DFT results

## Zn interstitial in a-WO3, E_F at midgap
HSE06 on r2SCAN geometries results
remark: not checked against measurements; a learned potential made the glass
energetically favoured charge state: 2 e